First-principles data

Q: What does HSE06+BSE give for NbK2RbO4 (I-42m, no. 121)?
A: The binding energy of the lowest direct exciton is 1.153 eV, the energy of the lowest bright exciton is 4.291 eV and the refractive index at 589 nm with excitons is 1.724.